Simulation summary

am-InGaZnO$_4$, Ga atom (bonded to 4 O; 2.34 Å from the defect) at interstitial H (charge +1; as a hydroxyl; nearest metals Ga at 2.3 Å, In at 2.5 Å, Zn at 2.5 Å, In at 2.8 Å and In at 3.4 Å) by HSE06 on r²SCAN geometries (remark: such values missed their lab check; a learned potential made the glass; includes a lasting rearrangement of the glass) => ⁷¹Ga QCC (C_Q) 14.4 MHz
gallium zinc oxide (amorphous, 5 Ga per 1 Zn), Ga atom (bonded to 4 O; 3.51 Å from the defect) at interstitial H (charge -1; as H on metal; nearest metals Ga at 1.5 Å, Ga at 2.7 Å, Ga at 2.8 Å, Ga at 3.2 Å and Zn at 3.4 Å) by r2SCAN (remark: such values missed their lab check; a learned potential made the glass; usually not the lowest form at this charge) => ⁷¹Ga QCC (C_Q) -13.3 MHz, asymmetry parameter of the nuclear quadrupole interaction 0.35
am-Ga$_2$O$_3$, Ga atom (with a share of the trapped electrons; neighbours O at 1.91, 1.95 and 1.97 Å; nearest metal Ga at 2.50 Å; 1.67 Å from the defect) at an O vacancy holding one H (charge -1; as H on metal; the missing O was bonded to 3 Ga; nearest metals Ga at 1.7 Å, Ga at 1.9 Å, Ga at 2.1 Å, Ga at 3.1 Å and Ga at 3.3 Å) by r2SCAN (remark: such values missed their lab check; a learned potential made the glass; metals trap two of the electrons; includes a lasting rearrangement of the glass) => ⁷¹Ga QCC (C_Q) -26.8 MHz, asymmetry parameter of the nuclear quadrupole interaction 0.56
amorphous In-Ga oxide (In:Ga = 1:2), Ga atom (bonded to 4 O at 1.81 to 1.91 Å) (the higher in coupling of 2 such), defect-free, quenched sample 4 by HSE06 on r²SCAN geometries (remark: such values missed their lab check; a learned potential made the glass) => ⁷¹Ga QCC (C_Q) 19.5 MHz
gallium zinc oxide (amorphous, 1 Ga per 1 Zn), Ga atom (neighbours O at 1.81, 1.82, 1.83 and 1.86 Å; nearest metal Zn at 2.81 Å; 2.29 Å from the defect) at interstitial H (charge +1; as a hydroxyl; nearest metals Ga at 2.3 Å, Ga at 2.3 Å, Zn at 2.4 Å, Ga at 2.7 Å and Zn at 3.0 Å) by r2SCAN (remark: such values missed their lab check; a learned potential made the glass; includes a lasting rearrangement of the glass) => ⁷¹Ga QCC (C_Q) -14.4 MHz, asymmetry parameter of the nuclear quadrupole interaction 0.47
amorphous In-Ga oxide (In:Ga = 2:1), Ga atom (bonded to 4 O; to 5 O without the defect; 2.42 Å from the defect) at interstitial H (charge -1; as a hydroxyl; nearest metals Ga at 2.4 Å, In at 2.5 Å, In at 2.7 Å, In at 2.7 Å and In at 2.8 Å) by r2SCAN (remark: such values missed their lab check; a learned potential made the glass; metals trap two of the electrons, and in HSE06 such forms are almost never as stable as charge +1) => ⁷¹Ga QCC (C_Q) 21.1 MHz, asymmetry parameter of the nuclear quadrupole interaction 0.59
gallium zinc oxide (amorphous, 2 Ga per 1 Zn), Ga atom (with a share of the trapped electrons; neighbours O at 1.87, 1.89 and 1.90 Å; nearest metal Ga at 2.63 Å; 1.45 Å from the defect) at an O vacancy (charge 0; the missing O was bonded to 3 Ga; nearest metals Ga at 1.4 Å, Ga at 1.6 Å, Ga at 2.0 Å, Zn at 3.4 Å and Ga at 3.5 Å) by r2SCAN (remark: such values missed their lab check; a learned potential made the glass; the sign means little, as η is near 1) => ⁷¹Ga QCC (C_Q) -13.4 MHz, asymmetry parameter of the nuclear quadrupole interaction 0.93
indium gallium oxide (amorphous, 1 In per 5 Ga), Ga atom (bonded to 5 O; 3.68 Å from the defect) at an O vacancy holding one H (charge -1; as H on metal; the missing O was bonded to 1 In and 2 Ga; nearest metals Ga at 1.7 Å, In at 1.9 Å, Ga at 2.1 Å, Ga at 3.1 Å and Ga at 3.6 Å) by HSE06 on r²SCAN geometries (remark: such values missed their lab check; a learned potential made the glass; metals trap two of the electrons, and in HSE06 such forms are almost never as stable as charge +1) => ⁷¹Ga QCC (C_Q) -12.6 MHz